First-principles data

Compound & Symmetry & Functional & Remark & E$_f$ [eV/atom] \\
\hline
Ag$_2$GeS$_4$Sr & Pmn2$_1$, #31 & WC & doubtful: it includes the strain energy of another functional's geometry & -0.74 \\
CrHfN$_3$Nb & C2/c, #15 & PET-OMat-S (machine-learned potential) & - & -1.07 \\
ordered Zn$_{0.5}$Cd$_{0.5}$SnO$_3$ & R3, #146 & DFT-PBEsol & - & -1.55 \\
Ge$_2$P$_4$Si & P2$_1$/m, #11 & DFT-r2SCAN & - & 0.20 \\